Calculations on a neutral Sc vacancy in L12 ScIr3 (Pm-3m) (32-atom cell) with HSE yield a density of states within about 0.4 eV of the Fermi level of 0.664 states/eV per atom. Calculations on SnWMoSe5S (Cm) with LDA yield a density of states within about 0.4 eV of the Fermi level of 0.289 states/eV per atom. Calculations on a neutral platinum vacancy (site 5 of 5) in WPt14Pd (P4/mmm) (32-atom simulation cell) with r2SCAN+SOC yield a density of states within about 0.4 eV of the Fermi level of 1.061 states/eV per atom. Calculations on a neutral aluminum vacancy in RuRhAlSi (F-43m) (32-atom simulation cell) with r²SCAN yield a density of states within about 0.4 eV of the Fermi level of 0.151 states/eV per atom. Calculations on TiHf2NbC4 (R3m) with OFR2 yield a density of states within about 0.4 eV of the Fermi level of 0.227 states/eV per atom. Calculations on uranium-site niobium in C14 Laves phase UNi2 (1-in-12 replacement) with GGA-PBEsol (remark: doubtful) yield a density of states within about 0.4 eV of the Fermi level of 1.768 states/eV per atom, a net spin moment of the cell of 12.31 μB and a largest spin moment on one atom of 1.076 μB. Calculations on TaW3S2Se6 (Pmm2) with r2SCAN+rVV10 yield a density of states within about 0.4 eV of the Fermi level of 0.302 states/eV per atom. Calculations on a neutral lanthanum vacancy (site 3 of 3) in La4Sb3O4 (C2) (33-atom simulation cell) with MS-PBEl yield a density of states within about 0.4 eV of the Fermi level of 0.243 states/eV per atom.